Computed values

Q: What does r²SCAN+rVV10 give for orthorhombic ZnCN2 (space group Fdd2)?
A: The incompressibility is 73 GPa.